First-principles data

* Sr2GaAl7 (space group P-4m2), Ge substituting for Ga, 1 in 4: HSE density of states within about 0.4 eV of the Fermi level 0.215 states/eV per atom